Simulation summary

Formula; System; Method; Remark; Nuclear quadrupole coupling constant C_Q of ¹⁷O [MHz]
amorphous InGaZnO4 of low density (4.75 g/cm³); "O atom (bonded to 2 In and 1 Ga; 3.84 Å from the defect) at interstitial H (charge -1; as H on metal; nearest metals Zn at 1.7 Å, In at 2.1 Å, Zn at 2.9 Å, In at 2.9 Å and Ga at 3.3 Å)"; HSE06 on r2SCAN geometries; "such values missed their lab check; a learned potential made the glass; usually not the lowest form at this charge"; 5.48